DFT results

crystal  symmetry  system  functional  result
trigonal Si1 Te3 Y1  P-31m  300 K  r2SCAN+rVV10  frequency below which phonons contribute 50% of κ_L in 100 nm grains 39 cm-1; frequency below which phonons contribute 90% of κ_L in 100 nm grains 89 cm-1
Ca2N2F  C2/c  at 300 K  r2SCAN  ω at 50% κ_ph accumulation 88 cm-1; ω at 90% κ_ph accumulation 205 cm-1
β-PtO₂  Pnnm  600 K  r2SCAN  median speed of heat-carrying phonons along the lowest-κ direction 2.5 km/s; τ_median of heat carriers along the axis of smallest κ 20 ps
orthorhombic LaScS₃ (lanthanum scandium sulfide)  Pnma  -  r2SCAN  rms vibrational amplitude of lanthanum along a single axis at T = 0 K 0.037 Å; rms vibrational amplitude of scandium along a single axis at T = 0 K 0.046 Å; rms vibrational amplitude of sulfur along a single axis at T = 0 K 0.051 Å